Calculated properties

BaSnNb2O8 (C2/m), (100) surface, 4.5 Å film by r²SCAN+rVV10 -> CBM depth below vacuum 4.08 eV
(10-11)-oriented CoNi2Al2 surface (#166), 9.1 Å thin film by HSE12s -> calculated band gap 0.00 eV
Ti3Cu2AgS8 (R-3m) by DFT-PBEsol -> bulk modulus 96 GPa
Pb3Sn2HgTe6 (#6) by DFT-PBEsol (remark: doubtful: the average over energy may be far from the value at the Fermi level itself, and can even change the other way) -> density of states N(E) averaged over approximately EF ± 0.4 eV 0.249 states/eV per atom
ordered PbSe0.5Te0.5 (#141), neutral V_Pb, pure-element reservoirs, 32-atom supercell by DFT-r2SCAN (remark: doubtful) -> ΔEf 2.22 eV
Cr23C6 (#225), substitutional vanadium impurity at the Cr site (12-fold site), on 1 of 23 sublattice sites by r²SCAN+rVV10 -> energy of substitution -0.57 eV
Ni6Cu2SnPb11 (Pm) by DFT-HSE06 -> density of states N(E) averaged over approximately EF ± 0.4 eV 0.401 states/eV per atom
La3Ag3Zn8 (#12) by vdW-DF -> density of states N(E) averaged over approximately EF ± 0.4 eV 0.564 states/eV per atom